- Zr₃In (P6₃/mmc, no. 194): HSE03 lowest optical-branch frequency at the BZ center (negative for an imaginary mode) 99.42 cm^-1